Computed values

[r²SCAN+rVV10] chlorine adatom defect on an unsupported 2H-MoS2 monolayer with 4% in-plane biaxial tensile strain (remark: not checked against measurements): binding energy of the free neutral atom to the sheet (positive if bound) = 0.88 eV
[DFT-HSE06] isolated S adatom on an unsupported InSe monolayer (remark: not checked against measurements): binding energy of the free neutral atom to the sheet (positive if bound) = 1.69 eV
[r²SCAN+rVV10] interstitial Si inside the layer of free-standing monolayer WSi2N4 (remark: the same atoms are lower as another defect; not checked against measurements): binding energy of the free neutral atom to the sheet (positive if bound) = -3.96 eV